DFT results

[TASK] ordered Mg0.5Cd0.5S(11-20) slab in R3m, 8.1 Å slab: E_vac − E_CBM = 2.61 eV
[MVS] Cd3PCl3 in Pm, As incorporated on the P sublattice, 1 of 4 replaced: calculated width of the largest electronic gap close to EF = 2.037 eV, calculated E_gap (HOMO-LUMO) = 2.037 eV [observed: undoped Cd3PCl3 (phase not stated): optical gap 2.7 eV (UV-visible absorption)]
[r2SCAN] IrCo7 in Fm-3m, neutral Co vacancy (next to 12 Co), 32-atom cell: mean radial displacement of the defect's first coordination shell (positive outward) = -0.004 Å, greatest distance moved by any host atom = 0.004 Å
[r2SCAN+rVV10] W4SiSe7 in P-6m2, close pair: pair binding energy (negative = bound) = -0.768 eV
[r2SCAN+rVV10] MoO2Cl2 in Cc, neutral Mo interstitial, 30-atom cell (remark: doubtful: the result may have an error that comes from the set-up or the analysis): largest single-site spin moment (m_max) = 1.915 μ_B
[PBEsol] Mg2Ir3Sb, (10-10) film, about 8 Å thick (on the ordered crystal's own axes), with Zn for the outermost Mg: electron work function = 4.95 eV
[PBEsol] Al3Fe4Mn in P4/mmm: lattice constant a = 2.805 Å, cell length c = 11.39 Å, ρ = 6.658 g cm⁻³, mean NN distance = 2.423 Å, min. internuclear distance = 2.388 Å
[PBEsol] Hf2Nb2CN3 in P2/m: formation energy = -1.32 eV/atom
[r2SCAN+D4] Cu3Si2(10-11) slab in R-3m, 9.3 Å slab: D(E) averaged from about 0.2 eV below to about 0.2 eV above EF = 0.291 states/eV per atom
[optB86b-vdW] Sr3Nb2O7 in I4/mmm, Ta substituting for Nb, 1 in 4: D(E) averaged from about 0.4 eV below to about 0.4 eV above EF = 0.235 states/eV per atom
[r2SCAN+SOC] AgPd2Y5 in Fmmm: D(E) averaged from about 0.4 eV below to about 0.4 eV above EF = 1.013 states/eV per atom
[HSE06] ordered CdS0.75Se0.25 in Pm, neutral S vacancy (site 3 of 3), relative to the pure elements, supercell of 32 atoms: E_form = 3.09 eV
[HSE06] wurtz-stannite CdCu2SiSe4, Bi incorporated on the Si sublattice, 1 of 4 replaced (remark: doubtful: it includes the strain energy of another functional's geometry): ΔE_sub = 2.04 eV
[PBEsol] ordered KIn0.25Ga0.75S2 in P1: hole effective mass (harmonic mean over directions) = 1.041 m_0, ΔH_mix relative to KInS2 (Pna21) and KGaS2 (Pna21) = 1.939 meV atom⁻¹
[PBEsol] BiCo3La3(0001) slab in P63/m, 4.2 Å slab: D(E) averaged from about 0.2 eV below to about 0.2 eV above EF = 0.504 states/eV per atom, largest single-site spin moment (m_max) = 0.000 μ_B
[HSE12s] InRuZr, thin (010)-oriented layer, ~12 Å slab cut parallel to {001} of the tetragonal parent structure, with Cd occupying the outermost In sites: electron work function = 3.49 eV
[PET-OMAD-S (machine-learned potential)] Sn2Pb3Se2Te3 in C2/m: formation energy = -0.40 eV/atom
[HSE06] Na2HOBr(010) slab in P21/m, 7.4 Å slab: calculated Eg (direct) = 5.107 eV
[r2SCAN+rVV10] MnSr2O3F in P4/nmm (remark: not the ground state): D(E) averaged from about 0.4 eV below to about 0.4 eV above EF = 0.135 states/eV per atom, spin polarization near EF = 100 %, largest single-site spin moment (m_max) = 3.371 μ_B
[r2SCAN] Ca2PtSi in R3m, Au substituting for Pt, 1 in 7 (remark: doubtful): ΔE_sub = 0.96 eV
[HSEsol] Sn3TaS6Se2, neutral Sn vacancy (next to 6 S) in a sheet, 36-atom supercell (remark: doubtful): electron work function = 6.63 eV
[HSE06] Al2Ti5N3 in R-3m: D(E) averaged from about 0.4 eV below to about 0.4 eV above EF = 0.354 states/eV per atom
[PBEsol] Ni4Rh3, thin (001)-oriented layer, ~12 Å slab cut parallel to {100} of the cubic parent structure, with Ir occupying the outermost Rh sites: electron work function = 5.73 eV
[r2SCAN+D3(BJ)] t-zirconium oxide, Re incorporated on the Zr sublattice, 1 of 16 replaced: ΔE_sub = 8.50 eV
[HSE06] Au3Mn2 in Fmmm: D(E) averaged from about 0.4 eV below to about 0.4 eV above EF = 0.270 states/eV per atom, largest single-site spin moment (m_max) = 4.447 μ_B
[PBEsol] NbHfS2Te2 in P2/m, two-dimensional (2D) nanosheet, layer number N = 1: electron work function = 4.77 eV
[HSE06] NbZr3HfN5 in I4mm, neutral antisite Nb on the Hf sublattice, 50-atom supercell (remark: doubtful: the cells may differ in a second way, such as a distortion that only some of them made, so their differences needn't come from the stated change): D(E) averaged from about 0.4 eV below to about 0.4 eV above EF = 0.270 states/eV per atom
[r2SCAN] Co3Ru3NbTa in P-4m2: formation energy = -0.10 eV/atom
[PBEsol] Pd2Sc3Ge4 in C2/m: D(E) averaged from about 0.4 eV below to about 0.4 eV above EF = 0.423 states/eV per atom
[PET-OMat-S (machine-learned potential)] Sn2IrRhBa in I-4m2, K incorporated on the Ba sublattice, 1 of 5 replaced: ΔE_sub = 1.27 eV
[GAM] Fe4Ti3P4 in Immm, Mo incorporated on the Ti sublattice (6-fold site), 1 of 9 replaced (remark: doubtful: it includes the strain energy of another functional's geometry): ΔE_sub = 0.82 eV
[DD-RSH-CAM] WMn3O6 in R3, neutral O vacancy (site 2 of 2), 40-atom supercell (remark: doubtful): calculated width of the largest electronic gap close to EF = 1.818 eV